DFT results

## inverse perovskite LiSrH3 (Pm-3m), element: H, temperature: 600, vacancies: 2
PET-MAD corrected by r2SCAN, by classical dynamics results
log10 of H's tracer diffusion coefficient (or its upper limit) at 600 K with 2% of its sites empty, in dynamics under a potential corrected by DFT: -6.35 cm²/s
log ionic conductivity of H (or its upper limit) at 600 K with 2% of its sites empty: -0.99 log₁₀ of S/cm
activation energy of H's diffusion with 2% of its sites empty, in dynamics under a potential corrected by DFT: 0.36 eV

## α-lithium aluminum hexahydride
PET-MAD corrected by r2SCAN, by classical dynamics results
remark: an upper limit
log10 of H's tracer diffusion coefficient (or its upper limit) at 600 K with 2% of its sites empty, in dynamics under a potential corrected by DFT: -7.74 cm²/s
log ionic conductivity of H (or its upper limit) at 600 K with 2% of its sites empty: -2.46 log₁₀ of S/cm

## Cs3SrH5 (P4/mmm), element: H, temperature: 600, vacancies: 2
PET-MAD corrected by r2SCAN, by classical dynamics results
log10 of H's tracer diffusion coefficient (or its upper limit) at 600 K with 2% of its sites empty, in dynamics under a potential corrected by DFT: -6.35 cm²/s
log ionic conductivity of H (or its upper limit) at 600 K with 2% of its sites empty: -1.69 log₁₀ of S/cm
activation energy of H's diffusion with 2% of its sites empty, in dynamics under a potential corrected by DFT: 0.35 eV